| Crystal | Symmetry | Case | Theory | Result | experiment |
|---|---|---|---|---|---|
| orthorhombic La3Ni2Si2 | Immm | - | r2SCAN | bulk modulus 69 GPa | - |
| AgAu2ScGa2O6 | C2/m | - | r2SCAN | density 8.60 g/cm³; energy above competing phases 20 meV/atom; cohesive energy 4.75 eV/atom | - |
| monoclinic Ti9W2O24 | P21 | - | r2SCAN+U | shear modulus 94 GPa; Young's modulus 237 GPa | - |
| tetragonal W8MnAl | P4/m | - | r2SCAN | density 16.53 g/cm³; energy above competing phases 157 meV/atom; cohesive energy 6.96 eV/atom; states at Fermi level 0.68 per eV per atom | - |
| rhombohedral Na2Pb(OH)6 | R-3 | - | r2SCAN+rVV10 | density 4.11 g/cm³; energy above competing phases -10 meV/atom; cohesive energy 3.70 eV/atom | Na2Pb(OH)6 (phase not stated): density = 3.943 g/cm³ |
| Gd2MgBe2Si2O10 | P21/c | - | r2SCAN+U ΔSCF, scaled to measurement | estimated energy of Ce³⁺'s lowest 4f-5d absorption 3.34 eV | - |
| trigonal ScInAl2O6 | P-3m1 | - | r2SCAN | density 4.84 g/cm³; energy above competing phases 73 meV/atom; cohesive energy 6.07 eV/atom | - |
| rhombohedral Pd5Pt3SiAs15 | R3 | (01-12)-oriented surface, slab: large | r2SCAN | adsorption energy of H by r2SCAN -0.38 eV; adsorption energy of S by r2SCAN -0.18 eV; adsorption energy of H less that of S by r2SCAN -0.20 eV | - |